RPBE at r2SCAN's lattice gives P on Si's site next to Zr on Si's site in alpha-quartz SiO2 (P3221) (charge +1, C1 symmetry) an average P–O bond length over 4 bonds to the defect P of 1.550 Å.